dissociation of SbHCl₂⁻ into SbCl₂ and H⁻ in the gas phase
functional: ωB97M-V//ωB97X-D3(BJ)
remark: not checked against measurements
ΔE_diss(0 K): 3.64 eV

gas-phase dissociative electron attachment e⁻ + 2-C5F8 → CF3CCCF2CF2⁻ (rearranged) + F, parent molecule: octafluoro-2-pentyne
functional: PBE0-D3(BJ)//ωB97X-D3(BJ)
remark: not checked against measurements
minimum energy thermochemically required for the reaction at 0 K: 2.36 eV

NaCl (sodium chloride) (Fm-3m), cleavage along the (211) plane, cleavage across an interplanar gap of 1.14 Å, exposing Na and Cl atoms on each side
functional: DFT-r2SCAN
remark: on a k-mesh that may miss the band edges
calculated band gap at a rigid opening of 1.05 Å: 4.88 eV
calculated band gap at a rigid opening of 1.4 Å: 4.44 eV
calculated band gap at a rigid opening of 1.9 Å: 3.88 eV
calculated band gap at a rigid opening of 2.6 Å: 3.33 eV
calculated band gap at a rigid opening of 3.6 Å: 2.93 eV

gaseous sulfuryl chloride (SO2Cl2), O atom (bonded to S; one of 2 alike), isolated molecule
functional: r2SCAN on r2SCAN+rVV10 geometries
ground-state QTAIM charge of O: -1.23 e
Bader charge of O with the core hole (hole charge included): -0.69 e

AlAs (aluminum arsenide), Cu interstitial (Cuᵢ), defect charge +1, concentration 1e20 cm⁻³, carrier-phonon scattering not included
functional: HSE06 (partly with r2SCAN force constants) + T-matrix and Boltzmann transport
remark: the same calculation in r2SCAN missed its lab check on dopants that give free carriers; the defect's scattering is probably a little low
lattice contribution to the thermal conductivity at 200 K: 46.7 W/m·K
lattice contribution to the thermal conductivity at 400 K: 27.7 W/m·K
lattice contribution to the thermal conductivity at 600 K: 20.4 W/m·K

Ti(N(CH₃)₂)(NH)(ad) → Ti(NH)(ad) + N(CH₃)₂(ad) on TiN(100) (N/Ti termination)
functional: rev-vdW-DF2
remark: this method missed its lab check; an earlier saddle may be higher
forward activation barrier from the adsorbed reactant: 1.68 eV

low-density a-InGaZnO₄ (ρ = 5.24 g/cm³), O atom (bonded to 1 In and 2 Ga at 1.83 to 2.06 Å), quenched structure 2, no defects
functional: DFT-r2SCAN
remark: such values missed their lab check; a learned potential made the glass
¹⁷O C_Q: 4.87 MHz
asymmetry parameter of the nuclear quadrupole interaction: 0.41

Al substituting for one Mo atom at a depth of 2.4 Å in Si-terminated hexagonal MoSi₂(10-11)
functional: BEEF-vdW on rescaled rev-vdW-DF2 geometries
remark: the same calculation in rev-vdW-DF2 missed its lab check on pure metals
E_sub (Al replacing Mo, solid Al and Mo as references): 2.44 eV
segregation energy relative to the equivalent site 4.6 Å below the surface (negative if this site is favored): -0.50 eV

NH₂/NH-terminated amorphous Si₃N₄ (4.3 NH₂/nm², 4.3 NH/nm²), reaction N-H* + HfCl4 → N-HfCl3* + HCl at a full inhibitor layer of butyltrihydroxysilane (bound by Si(nBu)(OH)3 + NH2* → SiC4H11O3* + NH3; 3.4 per nm²), less one molecule per cell,, supercell area 1.16 nm², p_gas = 10 Pa
functional: transition-state theory on HSE06-D3(BJ)//r2SCAN+rVV10
remark: not checked against measurements; an unconfirmed saddle; its edge-sharing tetrahedra may be unusually reactive; one patch of a glass that a learned potential made; the reference layer relaxed to a lower form; the slab has a lower form; with estimated vibrations
log10 of the rate constant from the adsorbed state in s⁻¹ at 250 °C: -4.6

a free-standing (101) film of 5 cation layers cut from polar orthorhombic (Pca21) Hf0.5Zr0.5O2, polar axis c, Hf and Zr in alternate planes, bare
functional: PBEsol on r2SCAN+rVV10 geometries
remark: not checked against measurements; includes the effect of the field from its faces' net charge; it may have no barrier to the lower form; only metastable
surface excess energy per unit area relative to the parent crystal, averaged over both sides: 1.745 J m-2
ΔE vs. bulk monoclinic (P21/c): 856.7 meV per cation

OH-terminated amorphous SiO₂ (4.1 OH nm⁻²), reaction [C11H19O2]* + Hf(NMe2)4 → NMe2* + [C11H19O2]Hf(NMe2)3* (Hf(NMe2)4 = tetrakis(dimethylamido)hafnium) at a full inhibitor layer of 2,2,6,6-tetramethyl-3,5-heptanedione (enol) (bound by Hthd + OH* → C11H19O2* + H2O; 1.4 per nm²), less one molecule per cell,, supercell area 1.45 nm², p_gas = 10 Pa
functional: transition-state theory on optB88-vdW//r2SCAN+rVV10
remark: not checked against measurements; from a constrained structure, not a true saddle; one patch of a glass that a learned potential made; the product can fall back, so it assumes a further step that takes 1 s; the slab has a lower form; with estimated vibrations
log10(r_net / s⁻¹) per site at 150 °C, competing reactions neglected: -27.8
log10(r_net / s⁻¹) per site at 250 °C, competing reactions neglected: -26.0
log10(r_net / s⁻¹) per site at 350 °C, competing reactions neglected: -24.8

bare Ge(100), with buckled dimers (p(2×2)), etch step COF2(g) → COF (on 1 Ge) + F (on 1 Ge) (COF2 breaking its C-F bond), 1.28 nm² cell
functional: r2SCAN+rVV10
remark: its k-points omit Γ, so the gap may be too wide
HOMO level of the slab before the etch step (E_vac = 0): -4.99 eV
E_LUMO (slab, before reaction, vs. vacuum): -4.58 eV